Computed values

compound, space group, functional, result
Ca3Mn3(AsO4)4, P21/c, r²SCAN+U, nearest neighbours (As–O) 1.66 Å; nearest neighbours (Mn–O) 2.06 Å; nearest neighbours (Ca–O) 2.28 Å
La3CoSb, Pnma, r²SCAN+rVV10, nearest neighbours (La–Co) 2.31 Å; nearest neighbours (La–Sb) 3.34 Å
Tl2Ni3Se4, Fmmm, r2SCAN meta-GGA, nearest neighbours (Ni–Se) 2.32 Å; nearest neighbours (Tl–Se) 3.49 Å
tetragonal Ir2Ta, I4_1/amd, r2SCAN meta-GGA, nearest neighbours (Ta–Ir) 2.70 Å
orthorhombic Cu6Mg5Sc, Cmmm, r2SCAN meta-GGA, nearest neighbours (Mg–Cu) 2.69 Å; nearest neighbours (Sc–Cu) 2.71 Å
W2O5, P2/m, r²SCAN+U, nearest neighbours (W–O) 1.79 Å
monoclinic AgPtMg, C2/m, r2SCAN meta-GGA, nearest neighbours (Mg–Pt) 2.69 Å; nearest neighbours (Ag–Ag) 2.76 Å
orthorhombic RuVB3, Cmcm, r2SCAN meta-GGA, nearest neighbours (B–B) 1.71 Å; nearest neighbours (Ru–B) 2.16 Å; nearest neighbours (V–B) 2.33 Å